When a magnesium–oxygen divacancy (VMg–VO) in MgO (Fm-3m, No. 225) (most stable geometry for each charge state) is calculated with HSE06 hybrid DFT (remark: not checked against measurements), the charge-state transition level (-/2-) referenced to the VBM is 4.99 eV, the pressure coefficient of the (-1/-2) transition level relative to the valence band maximum is 19 meV/GPa and the shift per unit pressure of the (-1/-2) trap depth measured from the conduction band edge, E_C − E_T is 45 meV/GPa.

We ran r2SCAN with HSE06 band edges on a substitutional lead impurity at the hafnium site (PbHf) in ferroelectric orthorhombic HfO2 (remark: spin-orbit coupling matters here, and is left out; the host's gap may be too narrow; the carriers probably lie mostly on the host's atoms) and found that its charge-state transition level (0/2-) referenced to the VBM is 3.00 eV and its charge-state transition level (0/2-) under the CBM is 3.09 eV.